Computed values

Calculations on an unsupported (110) slab of rutile SnO₂ (space group P42/mnm) containing 4 cation layers (2×1 surface cell, 43 Å², top and bottom faces each with 1 substitutions of 2 F for one O) with r2SCAN+rVV10 (remark: not checked against measurements) yield a mean bond length of O bound to 3 cations (at the surface) of 2.06 Å and a mean Bader charge of O bound to 3 cations (at the surface) of -1.28 e.